SnBi₂Se₂Te₂ (space group R3m) was studied in rVV10, where its atomic volume equals 33 Å³ per atom. CaZrN₂ (space group R3̄m) was studied in r2SCAN meta-GGA, where its atomic volume equals 13 Å³ per atom.